DFT results

alpha-wolfram, +1% uniaxial strain along [111], other dimensions held / DFT-PBEsol / bulk resistivity × MFP, basal plane: 7.978 10⁻¹⁶ Ω m² / out-of-plane (c-axis) ρλ product: 8.136 10⁻¹⁶ Ω m² / strain energy: 2.417 meV atom⁻¹ / uniaxial normal stress (compression negative): 4.879 GPa